Computed values

At the r2SCAN level, an O atom (bonded to 3 In and 1 Zn; 3.13 Å from the defect) at an O vacancy (charge 0; the missing O was bonded to 2 In and 2 Zn; nearest metals Zn at 1.5 Å, Zn at 1.9 Å, In at 1.9 Å, In at 2.4 Å and Ga at 3.5 Å) in a-InGaZnO4 model prepared by cooling at 270 K/ps (remark: not checked against measurements; a learned potential made the glass; with the core hole its sign may differ) shows an initial-state O 1s core-level shift (CLS) from the mean O binding energy in the defect-free film of 0.13 eV and an initial-state O 1s core-level binding energy shift relative to the same atom in the defect-free structure of -0.04 eV.